First-principles data

With ωB97X-D3(BJ), we obtain for the transition state of the gas-phase ligand exchange Co(Me-amd)2 + SiH2Cl2 → Co(Me-amd)Cl + SiH2ClN(C(CH3)(NCH3))(CH3) (quartet path, step 2 of 2; Me-amd: N,N'-dimethylacetamidinate) a fragment spin population of reactant 1 of 2.89. With ωB97X-D3(BJ), we obtain for an intermediate along the protonolysis pathway PtF6(g) + HBr(g) → PtBrF5(g) + HF(g) (triplet, whose only reacting bonds are the old Pt-F and the new H-F) a fragment spin population of reactant 1 of 0.52.